Calculated properties

Q: What does MACE-MPA-0 (machine-learned potential) give for BiCuO₂ (R3̄m)?
A: The Voigt–Reuss–Hill shear modulus is 20.09 GPa, the Young's modulus (Voigt–Reuss–Hill average) is 55.81 GPa, the C11 is 107.9 GPa, the C12 is 55.07 GPa, the C13 is 73.50 GPa and the C33 is 163.1 GPa.